RbMgSbI6 (P312) (at 2 GPa) was studied in DFT-HSE06, where its volume equals 40.5 Å³ per atom.